Simulation summary

formula; space group; case; theory; remark; result
trigonal GaBP2; No. 156; neutral vacancy on the Ga sublattice (site 2 of 2), 32-atom cell; TM; doubtful: the moment doesn't fit the electron count, so bands are partly filled on this k-mesh; "total spin magnetic moment of the cell 0.875 μB; highest spin moment of any atom 0.067 μB"
A-type yttrium oxide; -; substitutional N impurity at the O site (6-fold site), 1 in 18; r²SCAN; -; total spin magnetic moment of the cell 1 μB
rhombohedral Mg2CrCo3S8; No. 166; substitutional Sn impurity at the Co site, 1 in 6; r²SCAN+rVV10; not the ground state; "total spin magnetic moment of the cell 7 μB; highest spin moment of any atom 2.808 μB"
rhombohedral CdPbO3; No. 148; substitutional P impurity at the O site, 1 in 18; PBEsol; doubtful: the moment doesn't fit the electron count, so bands are partly filled on this k-mesh; "total spin magnetic moment of the cell 0.832 μB; highest spin moment of any atom 0.367 μB"
tetragonal Cs2CaCl2I2; No. 139; substitutional Se impurity at the I site, 1 in 10; r²SCAN+D3(BJ); -; "total spin magnetic moment of the cell 1 μB; highest spin moment of any atom 0.718 μB"
Mg3Cd3S2Se4; Cm; Sb substituting for Se (site 2 of 4), 1 in 12; r²SCAN+D3(BJ); -; "total spin magnetic moment of the cell 1 μB; highest spin moment of any atom 0.312 μB"
tetragonal LiGaO2 (lithium gallate); No. 122; neutral vacancy on the Li sublattice, 32-atom cell; r²SCAN; -; "total spin magnetic moment of the cell 1 μB; highest spin moment of any atom 0.227 μB"
cubic Ra2IrNiO6; No. 225; substitutional Cu impurity at the Ni site, 1 in 4; r²SCAN+rVV10; -; "total spin magnetic moment of the cell 18.91 μB; highest spin moment of any atom 1.753 μB"
cubic Fr2LaAgBr6; No. 225; neutral vacancy on the Br sublattice, 40-atom cell; r²SCAN; -; "total spin magnetic moment of the cell 1 μB; highest spin moment of any atom 0.335 μB"
tetragonal CrTi2ZrN4; No. 123; substitutional Sn impurity at the Zr site, 1 in 4; PBEsol; doubtful; total spin magnetic moment of the cell 9.331 μB
rhombohedral KLa2TaO6; No. 146; substitutional Sr impurity at the K site, 1 in 4; PBEsol; -; "total spin magnetic moment of the cell 0.926 μB; highest spin moment of any atom 0.182 μB"
rock-salt CaO; Fm-3m; Bi substituting for Ca, 1 in 16; rVV10; -; "total spin magnetic moment of the cell 0.998 μB; highest spin moment of any atom 0.259 μB"